DFT results

We ran SevenNet-l3i5 (machine-learned potential) on VNb3CN3 [P3m1] and found that its energy of formation is -0.8 eV per atom.